{"formula": "Ti2Cr2GaS8", "sg": "Imm2", "case": "neutral Ga-on-Cr antisite, 26-atom cell, from the pure elements", "xc": "SCAN+rVV10", "remark": "doubtful: it includes the strain energy of another functional's geometry", "E_form [eV]": 1.25}